Computed values

## Ga₄NAs₂Sb in I-42m, O(N), substituted fraction x = 1/4
DFT-r2SCAN results
substitutional energy: -1.3 eV